First-principles data

CSi$_3$ (space group P3m1); PBEsol; lowest optical phonon at the zone centre (negative if imaginary): 131.0 cm⁻¹
KBiSn$_2$O$_6$ (space group C2/m); MACE-MPA-0 (machine-learned potential); lowest optical phonon at the zone centre (negative if imaginary): -76.04 cm⁻¹